## Mg4SSe3 (space group Pmmm, no. 47)
HSE06 results
formation enthalpy: -1.44 eV atom⁻¹

## Cu3AsSe4 (space group P-43m)
r2SCAN+D4 results
formation enthalpy: -0.17 eV atom⁻¹
observed: Cu3AsSe4 (I-42m): formation enthalpy = -157.2 kJ/mol (298 K, EMF)

## Ti5Ta (space group Cmmm, no. 65)
optB88-vdW results
remark: doubtful: it includes the strain energy of another functional's geometry
formation enthalpy: 0.10 eV atom⁻¹

## Ti3C2Ga (space group P6_3/mmc, no. 194)
mBEEF results
remark: doubtful: it includes the strain energy of another functional's geometry
formation enthalpy: -0.90 eV atom⁻¹

## Zr4C2SbP (space group P-6m2)
r2SCAN+rVV10 results
formation enthalpy: -1.13 eV atom⁻¹

## TaV5Se4 (space group Cmmm, no. 65)
rVV10 results
formation enthalpy: -0.44 eV atom⁻¹

## Sr2ScNbO6 (space group R-3, no. 148)
HSE06 results
formation enthalpy: -3.25 eV atom⁻¹

## Ge3C (space group P-3m1)
PBEsol results
formation enthalpy: 0.57 eV atom⁻¹

## phi-AgIn2 (space group I4/mcm)
r2SCAN results
formation enthalpy: -0.04 eV atom⁻¹

## LiC2Se2 (space group C2/m)
HSE06 results
formation enthalpy: 0.08 eV atom⁻¹

## NbAlN2 (space group P3m1, no. 156)
HSE06 results
formation enthalpy: -0.89 eV atom⁻¹

## Zr4Ga2CN (space group P-3m1, no. 164)
r2SCAN results
formation enthalpy: -1.07 eV atom⁻¹

## LaIrRh (space group Imma, no. 74)
LDA results
formation enthalpy: -0.71 eV atom⁻¹

## NaAlO2 (space group I-42d)
LDA results
formation enthalpy: -2.90 eV atom⁻¹
observed: NaAlO2 (Pna21): formation enthalpy = -273 kcal/mol, or -2.96 eV/atom (298 K)

## WSeCl4 (space group P-1, no. 2)
rVV10 results
formation enthalpy: -0.94 eV atom⁻¹

## Ca3Pd6SnPb2 (space group Immm, no. 71)
optB88-vdW results
formation enthalpy: -0.59 eV atom⁻¹

## In3Al2Sb5 (space group I-4m2, no. 119)
r2SCAN+D4 results
formation enthalpy: -0.21 eV atom⁻¹

## Ba4AsP11 (space group P1, no. 1)
PBEsol+D3(BJ) results
formation enthalpy: -0.70 eV atom⁻¹

## SrPt2ZnGa (space group I-4m2)
PBEsol+SOC results
remark: doubtful: it includes the strain energy of another functional's geometry
formation enthalpy: -0.68 eV atom⁻¹

## V4In2CO (space group P-3m1, no. 164)
SOGGA results
formation enthalpy: -0.64 eV atom⁻¹

## PrIrPt (space group Imma, no. 74)
SevenNet-l3i5 (machine-learned potential) results
formation enthalpy: -0.82 eV atom⁻¹

## AgNCS (space group P2_1/m, no. 11)
HSE06+D3(BJ) results
formation enthalpy: 0.27 eV atom⁻¹
observed: AgNCS (C2/c): formation enthalpy = 21.9 kcal/mol (calorimetry)

## Al5P4Sb (space group Cm, no. 8)
PBEsol results
formation enthalpy: -0.45 eV atom⁻¹

## Zn3GaAlSe6 (space group R3m)
r2SCAN results
formation enthalpy: -0.77 eV atom⁻¹